Within vdW-DF2, BuSH adsorbed on bare NiSi(010), in the setting Pnma, whose b is the shortest axis (coverage 0.89 per nm², intact) (remark: the thin slab distorts; the surface is metastable, as it has a lower form; at best metastable, as a reacted form is lower in r2SCAN+rVV10) is found to have a shortest bond from adsorbate S to surface Ni of 2.47 Å.